HSE06 on r²SCAN geometries gives an In atom (neighbours O at 2.09, 2.16, 2.17, 2.24 and 2.33 Å; H at 1.88 Å; nearest metal Ga at 3.07 Å; 1.88 Å from the defect) at interstitial H (charge -1; as H on metal; nearest metals In at 1.9 Å, In at 1.9 Å, In at 2.9 Å, Zn at 3.3 Å and Ga at 3.4 Å) in amorphous mixed oxide of indium, gallium and zinc in the atomic proportions 2:1:1 (remark: such values missed their lab check, which had only other elements; a learned potential made the glass; usually not the lowest form at this charge) a quadrupole coupling constant C_Q of ¹¹⁵In of -154 MHz and a η_Q of 0.12. CCSD(T)//ωB97X-D3(BJ) predicts that the gas-phase dissociative ionization e⁻ + GaMeBr → GaMe + Br⁺ + 2 e⁻ (remark: not checked against measurements) has a thermodynamic energy threshold E_thr at 0 K of 13.96 eV. rev-vdW-DF2 predicts that the reaction Ru(C2H5)Cp(CO)2(g) + CH3OH(g) → Ru(s) + 7/2 C2H4(g) + 3 CO(g) (remark: this method missed its lab check, putting depositions too far uphill) has a reaction energy (electronic) of 4.13 eV, a ΔG_rxn (200 °C, each gas at 1 bar) of 0.43 eV, a ΔG_rxn (300 °C, each gas at 1 bar) of -0.27 eV and a ΔG_rxn (400 °C, each gas at 1 bar) of -0.94 eV. transition-state theory on HSE06-D3(BJ)//r²SCAN+rVV10 predicts that bis(ethylcyclopentadienyl)ruthenium adsorbed on a full inhibitor layer of butyltrihydroxysilane (bound by Si(nBu)(OH)3 + NH2* → SiC4H11O3* + NH3; 3.4 per nm²), less one molecule per cell, on a-Si3N4 with 4.3 NH2/nm² and 4.3 NH/nm² (1.16 nm² supercell) (remark: not checked against measurements; one patch of a glass that a learned potential made; the reference layer relaxed to a lower form; the slab has a lower form; with estimated vibrations) has an activation energy for molecular desorption from the Arrhenius equation at 250 °C of 1.17 eV, a 150 °C rate constant for desorption as the intact molecule, as log10(k/s⁻¹) of 4.2, a 250 °C rate constant for desorption as the intact molecule, as log10(k/s⁻¹) of 6.9 and a 350 °C rate constant for desorption as the intact molecule, as log10(k/s⁻¹) of 8.7. DFT-HSE06 predicts that fluorine interstitial in low-density a-InGaZnO4 with a density of 5.24 g cm⁻³ (site occupied as fluoride at defect charge -1, F lying 2.18 Å from one Ga and 2.20 and 2.33 Å from two In cations, electron chemical potential at the CBM, ½F2 reference state) (remark: a learned potential made the glass; not checked against measurements; one site in one model) has a formation energy of the defect in the -1 charge state of -2.70 eV. scalar-relativistic LDA predicts that an isolated La⁰–Hg⁰ atom pair (state: lowest found, energy reference: free atoms) (remark: not checked against measurements) has a V(r = 2.6 Å) of -0.385 eV, a V(r = 2.8 Å) of -0.640 eV and a V(r = 3 Å) of -0.652 eV. DFT-HSE06 gives an O vacancy occupied by a single H atom in amorphous In-Ga-Zn-O (In:Ga:Zn = 5:1:6) (site mean, E_F set to the CBM, μ values = ½E(O2) and ½E(H2)) (remark: a learned potential made the glass; not checked against measurements) a formation energy of the defect in the +1 charge state of 2.62 eV. HSE06 (partly with r²SCAN force constants) + T-matrix and Boltzmann transport predicts that a C_{In} center in c-In2O3 (C displaced from the C2 In site (C_i–V_In-like), q = +1, without phonon-carrier scattering, 1×10²⁰ defects/cm³) (remark: the same calculation in r2SCAN missed its lab check on dopants that give free carriers; rough, as an atom is too loosely held to be harmonic) has an avg. phonon-defect scattering rate (ΔM only, f = 0.5 THz) of 0.011 ns⁻¹, an avg. phonon-defect scattering rate (ΔM only, f = 1 THz) of 0.17 ns⁻¹, an avg. phonon-defect scattering rate (ΔM only, f = 1.5 THz) of 0.79 ns⁻¹, an avg. phonon-defect scattering rate (ΔM only, f = 2 THz) of 2.3 ns⁻¹, an avg. phonon-defect scattering rate (ΔM only, f = 3 THz) of 11 ns⁻¹ and an avg. phonon-defect scattering rate (ΔM only, f = 4 THz) of 34 ns⁻¹. rev-vdW-DF2 predicts that an ordered monolayer of the thiol C18H38S (R-SH → RS* + ½ H2, R = octadecyl) on bare (100)-oriented copper surface (remark: this kind of calculation missed its lab check; without the metal adatoms that real thiolates bind) has an optimal packing density among 3.94, 4.51 and 5.26 (lowest energy per molecule) of 3.94 molecules/nm². B2GP-PLYP-D3(BJ)//ωB97X-D3(BJ) predicts that the gas-phase ion-pair formation e⁻ + AcOEt → OAc⁻ + C2H5⁺ + e⁻ (parent molecule: ethyl acetate) (remark: not checked against measurements) has a thermodynamic energy threshold E_thr at 0 K of 8.60 eV. DFT-r2SCAN predicts that a Mn_{Zr} center in m-ZrO2 (minimum-energy configuration at every charge state) (remark: the supercell may bias an open shell's anisotropy; not checked against measurements) has a lowest principal value of the force dipole tensor at defect charge q = 0 (positive when it dilates the crystal) of -16.9 eV, an intermediate eigenvalue of the elastic dipole tensor in charge state 0 (positive for lattice expansion) of -6.1 eV and a highest principal component of the elastic dipole tensor, P_max (charge state 0, positive for expansion of the host) of -1.4 eV. DD-PBE0 on r²SCAN+rVV10 geometries gives anatase TiO2 with 1 Al for Ti and 1 V for Ti in 16 formula units (lowest arrangement found, stress-free, space group P1) (remark: not checked against measurements) a theoretical electronic band gap of 3.13 eV. DFT (LDA) gives the MoSSe/MoSe2 heterobilayer with AbA BcB stacking (top layer Se-Mo-S from the bottom up) (registry given bottom first, anions in caps, strained to a shared lattice constant a) (remark: not checked against measurements) a VB edge position relative to E_vac on the upper side of -6.037 eV and an E_CBM − E_vac (top side) of -4.905 eV. PBE0-D3(BJ)/SMD//B3LYP-D4 gives the aqueous Sc(OH)2(H2O)-NHSc(OH)2(H2O) + HF + H3O⁺ reaction (Sc–N cleavage, ScN cluster model) (3 additional explicit water molecules, 1 M preassociated etchant, incoming ligand binds to the metal first) (remark: this method missed its lab check; includes the metal's uptake of water; the metal may hold too few waters; forms with a further bridge, which can be much lower, were left out) a complexation free energy at 25 °C (reactant complex minus separated reactants) of -135.8 kJ/mol, a Gibbs free energy of the first transition state (Sc-F bond formation) relative to the separated reactants at 25 °C of -100.5 kJ/mol, a G_rel of the intermediate after coordination of a new non-water ligand to the metal and before bond cleavage (25 °C, reference: separated reactants) of -163.1 kJ/mol and a ΔG of the product complex vs. separated reactants (25 °C) of -197.1 kJ/mol. ωB97M-V/C-PCM//B3LYP-D4 predicts that F⁻ attack on a Ge(SiH3)(OH)2-SiH3 cluster representing SiGe with Ge–Si bond rupture in aqueous medium (3 added explicit waters, c(etchant) = 1 mol/L, along the associative path) (remark: this method missed its lab check) has a complexation free energy at 25 °C (reactant complex minus separated reactants) of 18.7 kJ/mol, a Gibbs free energy of the first transition state (Ge-F bond formation) relative to the separated reactants at 25 °C of 39.6 kJ/mol, a Gibbs free energy of the first intermediate (adduct) relative to the separated reactants at 25 °C of 27.3 kJ/mol, a ΔG‡(TS2) with respect to the separated reactants for Ge–Si bond scission at 25 °C of 112.1 kJ/mol, a free energy of intermediate 2, with the bond cleaved and a new group on the centre, relative to the isolated reactants at 25 °C of 104.9 kJ/mol and a Gibbs energy ΔG of transition state 3 (hydrogen transfer step) with respect to infinitely separated reactants at 25 °C of 113.2 kJ/mol. transition-state theory on r²SCAN+rVV10 gives the reaction pyridine → C5H4N* + H* (by C-H scission) on Mo (110), bare (lateral cell area 1.12 nm², under 10 Pa of gas) (remark: this method missed its lab check on sticking probabilities; assumes that the H is carried off) a log10 of the net turnover frequency in s⁻¹ at 150 °C, neglecting competing reactions of 4.4, a log10 of the net turnover frequency in s⁻¹ at 250 °C, neglecting competing reactions of 4.4, a log10 of the net turnover frequency in s⁻¹ at 350 °C, neglecting competing reactions of 4.4 and a log10 of the net turnover frequency in s⁻¹ at 450 °C, neglecting competing reactions of 4.3.